Simulation summary

We ran PET-OMat-S (machine-learned potential) on Cu_Ni (site 2 of 3) in Y2Ni4ZnGe3 in C222 (1-in-12 replacement) and found that its substitution energy is 0.4 eV.
When Ge_As in CaCu2As2 in P-3m1 (1-in-18 replacement) is calculated with r²SCAN, the substitution energy is 0.9 eV.
We ran LDA on In_Zn (site 4 of 4) in HgZn2Se3 in P3m1 (1-in-12 replacement) (remark: doubtful: it includes the strain energy of another functional's geometry) and found that its substitution energy is 0.8 eV.
We ran r2SCAN+D3(BJ) on P_S in MoSCl3 in P-1 (1-in-8 replacement) and found that its substitution energy is 0.7 eV.
We ran MACE-MPA-0 (machine-learned potential) on Sc_Ti (site 3 of 3) in Ti3CrAl2C2 in P3m1 (1-in-12 replacement) and found that its substitution energy is 0.8 eV.
We ran GAM on Hf_Pu in MgCu2-type PuAl2 (1-in-16 replacement) and found that its substitution energy is 0.1 eV.
When Na_K in Cs2KRhF6 in Fm-3m (1-in-4 replacement) is calculated with r2SCAN+D3(BJ)-ATM, the substitution energy is 0.4 eV.
We ran MACE-MPA-0 (machine-learned potential) on Pd_Cu (5-fold site) in LaCu2SnSb in Cmme (1-in-12 replacement) and found that its substitution energy is -1.0 eV.
We ran HSE06 on Cd_In (site 2 of 2) in Zr3In in P6_3/mmc (1-in-8 replacement) (remark: doubtful: it includes the strain energy of another functional's geometry) and found that its substitution energy is 0.9 eV.
We ran PBEsol on Al_Si (next to 1 Ge, 4 Si and 5 W) in WGeSi in P4mm (1-in-16 replacement) and found that its substitution energy is 0.2 eV.
We ran MS0 on Ba_Ca in Ca2SnO4 in Pbam (1-in-8 replacement) (remark: doubtful: it includes the strain energy of another functional's geometry) and found that its substitution energy is 1.4 eV.
When Rh_Cu in Cu2CdSiS4 in Pmn2_1 (1-in-8 replacement) is calculated with SOGGA11 (remark: doubtful: it includes the strain energy of another functional's geometry), the substitution energy is 1.7 eV.